Calculated properties

* the gas-phase protolysis ZnCl2 + HCOOH → Zn(HCOO)Cl + HCl: transition-state theory with Eckart tunneling on CCSD(T)//ωB97X-D3(BJ) (remark: the same calculation in ωB97M-V missed its lab check on rates; its basis overbinds saddles with such heavy atoms, so the barrier is probably too low) log10 of the rate constant in cm³ molecule⁻¹ s⁻¹ (100 °C, high-pressure limit) -14.3, log10 of the rate constant in cm³ molecule⁻¹ s⁻¹ (200 °C, high-pressure limit) -14.1, log10 of the rate constant in cm³ molecule⁻¹ s⁻¹ (300 °C, high-pressure limit) -13.9, log10 of the rate constant in cm³ molecule⁻¹ s⁻¹ (400 °C, high-pressure limit) -13.7
* CuAl2 [I4/mcm], He trapped at a vacancy of Al, He next to 9 Al and 4 Cu: r2SCAN shortest He-Al distance 2.51 Å, shortest He-Cu distance 2.80 Å, distance of He from the nearest ideal Al site (a vacated one) 0.50 Å
* Co(tmeda)Cl2 + Al(C2H5)3 → Co(tmeda)Cl + Al(C2H5)3Cl with each species adsorbed on Al/Co-terminated CoAl(110), tmeda: tetramethylethylenediamine: harmonic transition-state theory on r2SCAN+rVV10//rev-vdW-DF2 (remark: the same calculation in rev-vdW-DF2 missed its lab check on barriers; the energy of spin polarization is rev-vdW-DF2's; may be too high, as its change with spin is borrowed; only an estimate, as no saddle converged; the slab's lower magnetic state isn't used) log10 of the forward rate constant in s⁻¹ (200 °C, per site at unit coverages) -0.2, log10 of the forward rate constant in s⁻¹ (300 °C, per site at unit coverages) 1.7, log10 of the forward rate constant in s⁻¹ (400 °C, per site at unit coverages) 3.0, log10 of the backward rate constant in s⁻¹ (300 °C, per site at unit coverages) -3.9
* GeH4 over fluorinated β-Ga2O3(010) bearing F at 2.9 nm⁻² in terminal and 8.7 nm⁻² in bridging sites, 0.73 intact molecules per nm²: ωB97M-V//r2SCAN+rVV10 (remark: not checked against measurements; the surface is metastable, as it has a lower form) adsorption energy (negative if bound) -0.60 eV
* amorphous InGaZnO4, O atom (neighbours Ga at 1.96 Å (which has 6 O), In at 2.10 Å (6 O), In at 2.14 Å (5 O); 2.59 Å from the defect) at interstitial H (charge -1; as H on metal; nearest metals In at 1.8 Å, In at 1.8 Å, Ga at 2.7 Å, Ga at 3.1 Å and In at 3.2 Å): LAK ΔSCF on r2SCAN geometries (remark: not checked against measurements; a learned potential made the glass; usually not the lowest form at this charge; without the cell's charged background, about 0.2 eV higher per unit of positive charge) core-level O 1s binding-energy shift (relative to its element's mean in the defect-free film) -1.00 eV
* hydroxylated wurtzite ZnO(0001), with 5.6 bridging OH per nm², reaction BuSH → SBu* + H* (by S-H scission; BuSH = butanethiol), 1.08 nm² cell, gas at 10 Pa: transition-state theory on ωB97M-V//r2SCAN+rVV10 (remark: r2SCAN+rVV10 missed its lab check on sticking probabilities; includes a rearrangement of the surface; no saddle was found; other bonds change too; the polar slab has an unscreened field; the product can fall back, so it assumes a further step that takes 1 s) log10 of the net rate per site in s⁻¹, ignoring competing reactions (150 °C) 4.4, log10 of the net rate per site in s⁻¹, ignoring competing reactions (250 °C) 3.4, log10 of the net rate per site in s⁻¹, ignoring competing reactions (350 °C) 0.7, log10 of the net rate per site in s⁻¹, ignoring competing reactions (450 °C) -1.3
* β-LiPb [Pm-3m], r2SCAN structure: PBEsol + Boltzmann transport with a constant mean free path (remark: not checked against measurements; the lattice has imaginary phonons at 295 K in one or more functionals) transverse orbital magnetoresistance Δρ/ρ (averaged over three axes, with field times mean free path at 100 T nm) 1.9 %, transverse orbital magnetoresistance Δρ/ρ (averaged over three axes, with field times mean free path at 1000 T nm) 35 %, longitudinal orbital magnetoresistance Δρ/ρ (averaged over three axes, with field times mean free path at 100 T nm) 0.59 %, longitudinal orbital magnetoresistance Δρ/ρ (averaged over three axes, with field times mean free path at 1000 T nm) 10 %
* reaction Ru(C6H6)(tmm)(g) + 4 O2(g) → Ru(s) + C6H6(g) + 4 CO2(g) + 3 H2(g), tmm: trimethylenemethane: r2SCAN+rVV10//rev-vdW-DF2 (remark: this method missed its lab check, putting depositions too far uphill) electronic reaction energy -16.93 eV, reaction free energy with each gas at 1 bar (200 °C) -19.00 eV, reaction free energy with each gas at 1 bar (300 °C) -19.34 eV, reaction free energy with each gas at 1 bar (400 °C) -19.69 eV
* α-quartz SiO2(0001) with a geminal silanol surface concentration of 9.7 × 10¹⁴ cm⁻², surface O atom (bonded to H, and to C of the adsorbate; accepting an H bond from O, donating an H bond to O; 0.7 Å above the adsorbate-free surface's top heavy atom) beside reacted CF2 (turned into CHF2O (with OH from the slab, on Si)), surface coverage 0.70 nm⁻²: r2SCAN ΔSCF on r2SCAN+rVV10 geometries (remark: its lab check passed, but had no case like this; other products may be lower) core-level O 1s binding energy (from the vacuum level of the adsorbate-free surface, calibrated to one measured line) 539.08 eV, core-level O 1s binding-energy shift (relative to the substrate's own line) 1.08 eV, initial-state part of the O 1s shift (relative to the substrate's own line) 0.60 eV, final-state (screening) part of the O 1s shift (relative to the substrate's own line) 0.48 eV
* antiferrodistortive O3SrTi, titanium vacancy, charge -3, spin 1/2, about C1 symmetry, nucleus: O with 1 Ti at 1.94 Å and 4 Sr at 2.44 to 3.05 Å, with the most spin: HSE06 (remark: this charge is never the stable one; some of the distortion may be the host's own) principal ¹⁷O hyperfine value (smallest in size) 73.7 MHz, principal ¹⁷O hyperfine value (middle in size) 74.9 MHz, principal ¹⁷O hyperfine value (largest in size) -253 MHz, core-polarization part of the isotropic ¹⁷O hyperfine coupling 94.5 MHz
* gas-phase dissociation InMe3(NCMe) → InMe3 + MeCN, NCMe: acetonitrile: PBE0-D3(BJ)//ωB97X-D3(BJ) (remark: not checked against measurements) bond dissociation energy at 0 K 0.43 eV
* a-InGaO (In:Ga = 3:1), In atom (bonded to 6 O; 3.73 Å from the defect) at interstitial H (charge +1; as a hydroxyl; nearest metals In at 2.4 Å, Ga at 2.6 Å, In at 2.7 Å, In at 2.9 Å and Ga at 3.2 Å): r2SCAN (remark: not checked against measurements; a learned potential made the glass; without the cell's charged background, about 0.2 eV higher per unit of positive charge; with the core hole its sign may differ) initial-state In 1s binding-energy shift (relative to its element's mean in the defect-free film) 0.20 eV, initial-state In 1s binding-energy shift (relative to the same atom without the defect) 0.08 eV
* A15 Mo3Sn [Pm-3n]: RPBE (remark: not checked against measurements) electron-phonon coupling constant λ 0.473, transport electron-phonon coupling constant λ_tr 0.460, logarithmic average phonon energy ω_log 19.2 meV
* amorphous HfO2 with 6.7 F per nm², reaction Hf* + pyridine(g) → Hf(py)* (py = pyridine) at a top Hf atom (originally bonded to 5 F and 1 O), 1.19 nm² cell: r2SCAN+rVV10 (remark: not checked against measurements; a state may be metastable; one patch of a glass that a learned potential made; the surface is metastable, as it has a lower form) reaction energy of the ligand's uptake -1.36 eV
* 3-layer stack of α-In2Se3 (fourfold side down) in AbBcA BcCaB CaAbC stacking, stacking sequence read from the bottom up, capital letters denote anions: r2SCAN+rVV10 (remark: not checked against measurements; rough, as the gap is nearly or fully closed) share of the conduction band minimum on layer 2 from the bottom 0.00 %, share of the conduction band minimum on layer 3 from the bottom 100 %
* N vacancy close to the GaN(1-100)/SiO2 interface, 6.2 Å into the GaN from interface 2, at a site bonded to 4 Ga, Fermi level at the VBM of GaN, against N2 molecules: r2SCAN (remark: one site in one model; not checked against measurements) formation energy (charge +3) 2.17 eV, formation energy (charge +2) 2.01 eV, formation energy (charge +1) 1.85 eV, formation energy (charge 0) 4.21 eV, formation energy (charge -1) 6.78 eV